Computed values

## O4Ti3(110) slab in No. 221
r2SCAN+rVV10 results
surface energy: 1.44 J/m²

## AlCo2Y in No. 51
r2SCAN results
density: 5.79 g/cm³
energy above competing phases: 33 meV/atom
cohesive energy: 4.59 eV/atom
states at Fermi level: 0.64 per eV per atom